Calculated properties

B3LYP-D4/C-PCM predicts that the second saddle point along the reaction path for Si–Ge bond rupture by HF in water-solvated SiH₃-GeH₃ (cluster model for SiGe) (3 further explicit waters, etchant at 1 mol/L, associative path; at this point: Si-Ge breaks and 2 H transfers) has a Si-Ge distance (bond to the leaving group) of 3.327 Å and a magnitude of the imaginary frequency of 466 cm-1.

r2SCAN+rVV10 predicts that the reaction TiCl4 → TiCl3* + Cl* (dissociative adsorption) on uncovered W(110) surface (1.13 nm² cell) (remark: other bonds change too) has a zero-point correction to the reaction energy (from the separated reactants to the product) of 0.02 eV.

LAK on r2SCAN geometries predicts that an H atom (of a hydroxyl; nearest O at 0.999 and 1.67 Å; its O has Ga at 1.87 Å (which has 4 O), Zn at 1.96 Å (4 O)) at interstitial H (charge -1; as a hydroxyl; nearest metals Ga at 2.4 Å, Zn at 2.6 Å, Zn at 2.8 Å, In at 2.9 Å and Ga at 3.0 Å) in a-InGaZnO (In:Ga:Zn = 4:2:3) (remark: such values missed their lab check, which had only other elements; a learned potential made the glass; metals trap two of the electrons, and in HSE06 such forms are almost never as stable as charge +1) has a quadrupole coupling C_Q of ²H of 0.193 MHz and a field-gradient asymmetry η of 0.10.

CCSD(T)//ωB97X-D3(BJ) predicts that the homogeneous gas-phase protolytic reaction between TaBr₅ and CH₃OH producing Ta(CH₃O)Br₄ and HBr (remark: the same calculation in ωB97M-V missed its lab check on transition metals' reaction enthalpies) has a reaction enthalpy at 298 K of -45.3 kJ/mol.

unimolecular rate theory on PBE0-D3(BJ) gives gaseous Ti(C6H6)2 (10 Pa in 100 Pa of N2) (remark: the same calculation in ωB97M-V missed its lab check on main-group rates; the fastest channel needs a change of spin, so may be far slower; a ground state's spin is unsure) a log10 of an upper bound on the total one-step unimolecular decomposition rate in s⁻¹ (100 °C) of -22.1, a log10 of an upper bound on the total one-step unimolecular decomposition rate in s⁻¹ (200 °C) of -13.1, a log10 of an upper bound on the total one-step unimolecular decomposition rate in s⁻¹ (300 °C) of -7.3, a log10 of an upper bound on the total one-step unimolecular decomposition rate in s⁻¹ (400 °C) of -3.2 and a temperature at which an upper bound on the total one-step unimolecular decomposition rate reaches 0.01 s⁻¹ of 435 °C.

r2SCAN+rVV10//rev-vdW-DF2 gives Al(N(CH3)2)2Cp adsorbed on Al-terminated Al3Ti(110) (remark: the same calculation in rev-vdW-DF2 missed its lab check on binding energies) a harmonic free energy of adsorption at 10 Pa (200 °C) of -1.14 eV, a harmonic free energy of adsorption at 10 Pa (300 °C) of -0.80 eV and a harmonic free energy of adsorption at 10 Pa (400 °C) of -0.46 eV.

ωB97M-V//ωB97X-D3(BJ) predicts that gaseous LaCl2(NHMe2) (name: dichloro(dimethylamine)lanthanum) (remark: not checked against measurements) has an adiabatic electron affinity of 0.72 eV.

r2SCAN-D4//ωB97X-D3(BJ) gives the dissociative attachment process e + GeF(OH) → F + Ge(OH)⁻ in the gas phase (remark: not checked against measurements) a thermochemical threshold energy at 0 K of 4.92 eV.

one-shot HSE06 on r2SCAN+rVV10 orbitals and geometries predicts that an m-HfO₂ (010) slab in vacuum (P21/c, 6 cation layers) (in-plane lattice relaxed, with areas as cut, bare) (remark: not checked against measurements) has a surface energy (mean of both faces) of 1.38 J/m² and an energy relative to the bulk monoclinic (P21/c) phase of 379.4 meV per cation.

HSE06 predicts that Cr incorporated on the Al sublattice (CrAl) in alpha-Al₂O₃ (space group R3̄c, rhombohedral) (charge 0, spin 3/2, about C3 symmetry, nucleus: Al with 6 O at 1.85 to 1.97 Å, 2.8 Å from the atom with the most spin, mean of 3 alike) (remark: the isotropic part lacks core polarization) has an isotropic ²⁷Al hyperfine coupling a of 3.38 MHz and an axial ²⁷Al hyperfine coupling b (A∥ = a + 2b) of 0.91 MHz.

r2SCAN+rVV10 gives initially clean amorphous InGaZnO₄ with 1.7 O atoms per nm² replaced by S (1.16 nm² cell) (remark: from a provisional projection; one patch of a glass that a learned potential made) a mean ICOHP of the intact back bonds to O before the modification (surface Zn bonded to 1 S of the added atoms) of -1.80 eV and a mean ICOHP of the intact back bonds to O after the modification (surface Zn bonded to 1 S of the added atoms) of -1.77 eV.

transition-state theory on ωB97M-V//r2SCAN+rVV10 predicts that the reaction Ru(CO)3(tmm·H)* + H2 → RuH(CO)3* + tmm·H2 on a-TiO₂ (4.1 OH/nm²) after the reaction O-H* + Ru(tmm)(CO)₃ → O-Ru(CO)₃(tmm·H)* (1.46 nm² cell, gas at 10 Pa) (remark: not checked against measurements; one patch of a glass that a learned potential made; with estimated vibrations) has a log10 of the net rate per site in s⁻¹, ignoring competing reactions (150 °C) of -14.7, a log10 of the net rate per site in s⁻¹, ignoring competing reactions (250 °C) of -11.3, a log10 of the net rate per site in s⁻¹, ignoring competing reactions (350 °C) of -9.0 and a log10 of the net rate per site in s⁻¹, ignoring competing reactions (450 °C) of -7.3.

r2SCAN+rVV10 predicts that the reaction Ru(EtCp)2 → C14H17Ru* + H* (by C-H scission; Ru(EtCp)2 = bis(ethylcyclopentadienyl)ruthenium) at a full inhibitor layer of trichloro(propyl)silane (bound by Si(nPr)Cl3 → SiC3H7Cl2* + Cl*; 2.0 per nm²), less one molecule per cell, on bare Cu(111) slab (1.48 nm² cell) (remark: an unconfirmed saddle; the inhibitors move aside, over an unknown barrier) has a reacting C-H distance at the transition state of 1.66 Å, a reacting H-Cu distance at the transition state of 1.63 Å and a reacting C-Cu distance at the transition state of 2.00 Å.

r2SCAN+rVV10 predicts that a neutral Sc atom on Al's site in H-covered AlN(0001) surface with (2×2) periodicity and N adatoms (1.00 nm² cell) has a Bader charge of the Sc atom (in the top atomic layer (a covered site)) of 1.87 e, a Bader charge of the Sc atom (in the top atomic layer (a site that bears an adatom)) of 1.94 e, a Bader charge of the Sc atom (in the third atomic layer) of 1.91 e and a Bader charge of the Sc atom (in the fifth atomic layer) of 1.88 e.

r2SCAN + spin-orbit coupling predicts that Rh2P (space group Fm-3m) (r2SCAN structure) has a mean Fermi velocity of 9.11 ×10⁵ m/s.

PBE0-D3(BJ)//ωB97X-D3(BJ) predicts that dissociative ionization of gaseous AsH₂(SiH₃) by electron impact to give rearranged AsH(SiH₃)⁺, neutral H and 2 outgoing electrons (remark: not checked against measurements) has a thermochemical threshold energy at 0 K of 11.08 eV.

r2SCAN+rVV10 gives tetragonal (P42/nmc) HfO2 with La on 6.25% of the cation sites, Ce on 3.12% of the cation sites and compensating vacancies on 1.56% of the O sites (stress-free, one quasi-random Hf29La2CeO63 cell) (remark: not checked against measurements; the tetragonal cell is distorted, and is tetragonal only on average) a shortest edge of the pseudocubic cell of 5.111 Å, a middle edge of the pseudocubic cell of 5.133 Å and a longest edge of the pseudocubic cell of 5.159 Å.

r2SCAN+rVV10 predicts that a bilayer of WSSe (Se-W-S from the bottom) on WSe2 with its upper layer shifted 7/12 of the cell's long diagonal from AbA AbA stacking (sites lettered from the bottom, anions in capitals, strained to a common lattice, AbA BcB is at 1/3) (remark: not checked against measurements) has an energy relative to AbA BcB stacking of 7.63 meV per unit cell, an interlayer spacing between the facing atomic planes of 3.364 Å and an electrostatic potential step (vacuum above minus below) of -675.5 mV.

r²SCAN gives diffusion of interstitial F in TiSi (space group Pnma, orthorhombic) (at the highest saddle for diffusion along [010], F next to 1 Si and 2 Ti) a Bader charge of F of -0.98 e and a Bader volume of F of 9.2 Å³.

PBE0-D3(BJ)/SMD//B3LYP-D4 gives Ge-Ge scission by H2O(l) (Ge model cluster: GeH(GeH₃)(OH)-GeH₃) (3 further explicit waters, in pure water, direct path with no adduct) (remark: this method missed its lab check; the change with temperature is unreliable; ωB97M-V's barriers for Ge and SiGe are far above those from measured etch rates) a log10 of the Eyring rate per bond in s⁻¹ (80 °C, in pure water) of -9.3 and a log10 of the Eyring rate per bond in s⁻¹ (160 °C, in pure water) of -6.6.

r²SCAN gives an O vacancy near the interface of HfO₂/SiO₂ on the (110) surface of Si (1.5 Å into the amorphous HfO2 from interface 2, the first interface of SiO2 with HfO2, at a site bonded to 3 Hf) (remark: one site in one model; the same calculation in HSE06 missed its lab check) a transition level above valence band of Si (+1/0) of 0.56 eV.

r²SCAN gives fluorine interstitial (F_i) in amorphous Ga-Zn oxide with Ga:Zn = 5:1 (charge -1, as a fluoride ion, with F bonded to Ga at 1.95 Å, Zn at 2.02 Å) (remark: a learned potential made the glass) a highest harmonic wavenumber of the defect's atoms, with the host held of 405 cm-1 and a Bader charge of that F of -0.80 e.

r2SCAN-D4//ωB97X-D3(BJ) gives the gas-phase dissociative electron attachment e⁻ + SiBr(NMe2) → Si(NMe2)⁻ + Br (remark: not checked against measurements; a ground state's spin is unsure) a thermochemical threshold energy at 0 K of 3.51 eV.

ωB97M-V//ωB97X-D3(BJ) gives dissociative electron attachment to gas-phase SbI yielding I⁻ and Sb (remark: not checked against measurements) a thermochemical threshold energy at 0 K of -0.92 eV.

ωB97M-V//ωB97X-D3(BJ) predicts that the reaction WCl₅(SH)(g) → WCl₄(SH)(g) + Cl(g) (remark: not checked against measurements) has a bond dissociation energy at 0 K of 1.57 eV.

r2SCAN+rVV10 predicts that one HF molecule on free-standing graphene with a divacancy whose 4 rim atoms are replaced by O (at the transition state for passing through) has a harmonic wavenumber of the guest with the sheet held still (highest mode) of 3556 cm-1, a harmonic wavenumber of the guest with the sheet held still (2nd highest mode) of 995 cm-1, a harmonic wavenumber of the guest with the sheet held still (3rd highest mode) of 682 cm-1, a harmonic wavenumber of the guest with the sheet held still (4th highest mode) of 462 cm-1, a harmonic wavenumber of the guest with the sheet held still (5th highest mode) of 438 cm-1 and an imaginary wavenumber along the path with the sheet held still of 218 cm-1.

transition-state theory on rev-vdW-DF2//r2SCAN+rVV10 gives the reaction MoO2Cl2 → MoO2Cl* + Cl* at a full inhibitor layer of 1,3-dimethylimidazol-2-ylidene (bound by IMe → C5H7N2* + ½ H2; 2.6 per nm²), less one molecule per cell, on bare Mo(110) slab (1.54 nm² cell, gas at 10 Pa) (remark: not checked against measurements; a structure isn't fully relaxed; from a constrained structure, not a true saddle; its electronic state is in doubt; the product can fall back, so it assumes a further step that takes 1 s; with estimated vibrations) a log10 of the net rate per site in s⁻¹, ignoring competing reactions (250 °C) of -6.0, a log10 of the net rate per site in s⁻¹, ignoring competing reactions (400 °C) of -4.7 and a log10 of the net rate per site in s⁻¹, ignoring competing reactions (550 °C) of -3.8.

scalar-relativistic CCSD(T) predicts that the Be–Co pair (neutral atoms, isolated) (lowest electronic state found, head-on collision, by centre-of-mass energy) (remark: not checked against measurements) has a distance of closest approach (at 10 eV) of 1.096 Å, a distance of closest approach (at 30 eV) of 0.870 Å, a distance of closest approach (at 100 eV) of 0.652 Å, a distance of closest approach (at 300 eV) of 0.4624 Å, a distance of closest approach (at 1000 eV) of 0.2896 Å and a distance of closest approach (at 3000 eV) of 0.175 Å.

HSE06 (relaxed in HSE06) gives H_i defect in amorphous In-Ga-Zn oxide, cation ratio In:Ga:Zn = 1:1:4 (156-atom sample no. 2) (remark: a learned potential made the glass; not checked against measurements; the RPA puts such levels lower in energy) a transition level below conduction band (+1/-1, between each charge's most stable site, counting only the hydride at -1) of -1.00 eV and a transition level below conduction band (+1/-1, between each charge's most stable site) of -0.79 eV.

r2SCAN+rVV10 gives indium atom replacing selenium in a free-standing 2H-WSe₂ monolayer (remark: not checked against measurements) a formation energy when neutral (from solid In and solid Se) of 3.24 eV.

rev-vdW-DF2//r2SCAN+rVV10 gives a neutral Si atom on Ge's site in clean Ge(001)-2x1 (1.28 nm² cell) (remark: r2SCAN+rVV10 missed its lab check) a segregation energy from the ninth atomic layer to the top atomic layer (negative if favourable) of 0.25 eV, a segregation energy from the ninth atomic layer to the second atomic layer (negative if favourable) of 0.07 eV, a segregation energy from the ninth atomic layer to the third atomic layer (between the dimer rows) (negative if favourable) of 0.04 eV, a segregation energy from the ninth atomic layer to the third atomic layer (under a dimer row) (negative if favourable) of -0.01 eV, a segregation energy from the ninth atomic layer to the fourth atomic layer (between the dimer rows) (negative if favourable) of 0.04 eV and a segregation energy from the ninth atomic layer to the fourth atomic layer (under a dimer row) (negative if favourable) of -0.03 eV.

TASK predicts that V_N near the Al₂O₃/Al₀.₂₅Ga₀.₇₅N(0001) interface (1.5 Å into the Al0.25Ga0.75N from interface 1, the Ga face, (0001), of Al0.25Ga0.75N against Al2O3, at a site bonded to 1 Al + 3 Ga) (remark: one site in one model; a metastable level in HSE06; the same calculation in HSE06 missed its lab check) has a transition level above valence band of Al0.25Ga0.75N (0/-1) of 2.98 eV.